formula & case & method & remark & result \\
\hline
thermal ALD of MoSi2 on Mo/Si-terminated tetragonal MoSi2(110) from Mo(N(CH3)2)4, then SiH4 & doses: 10 Pa for 2 s then 100 Pa for 10 s, with 5 s purges & a mean-field microkinetic model on r²SCAN+rVV10//rev-vdW-DF2 (worse than guessing on published processes) & this model missed its lab check; growth from the precursor alone may be false; the model has no sink for the precursor's carbon, so any that stays limits growth; saturation is unsure, as dense layers rebuild the surface; unlimited, CVD-like growth from an endless supply of gas, with solid C favoured; the precursor alone deposits more if its residues can form a compound; not yet steady & net per-cycle Mo growth at 300 °C 0.28 atoms/nm²; net per-cycle Si growth at 300 °C 0.55 atoms/nm² \\
thermal ALD of Mo on Mo(111) from MoO2I2, then CH3OH & doses: 10 Pa for 2 s then 100 Pa for 10 s, with 5 s purges & a mean-field microkinetic model on r²SCAN+rVV10//rev-vdW-DF2 (worse than guessing on published processes) & this model missed its lab check; a real surface may go on oxidising; no growth of Mo, with solid MoO2 favoured; that may be false, as this functional puts deposition too far uphill & net per-cycle Mo growth at 100 °C 0.00 atoms/nm²; net per-cycle Mo growth at 200 °C 0.00 atoms/nm² \\